First-principles data

At the HSE06 level, interstitial H near the interface of amorphous La2O3 on amorphous HfO2 (6.3 Å into the amorphous La2O3 from interface 2, bonded to 1 O at charge +1, bonded to 4 La at charge -1) (remark: one site in one model; a metastable level; the H stays a proton, with its electrons on the stack's own atoms; its depth differs with its charge; this method missed its lab check; includes rebonding) shows a vertical CTL (-1 → 0) referenced to the VBM of a-La2O3 of -0.16 eV, a lattice relaxation energy following the vertical -1 → 0 transition of 2.40 eV and a mass-weighted displacement ΔQ between charge states 0 and -1 of 16.9 amu^½ Å.
At the HSE06 level, missing O atom near the interface of amorphous La2O3 with amorphous SiO2 (interface 1, depth 2.4 Å into a-La2O3, 3 lanthanum neighbors) (remark: one site in one model; the glass itself may hold the carrier; a lower electronic state wasn't relaxed; not converged with the cell's size; a broken-symmetry spin state; this method missed its lab check; includes rebonding) shows a vertical CTL (-2 → -1) referenced to the VBM of a-La2O3 of 4.01 eV, a lattice relaxation energy following the vertical -2 → -1 transition of 0.65 eV and a mass-weighted displacement ΔQ between charge states -1 and -2 of 5.0 amu^½ Å.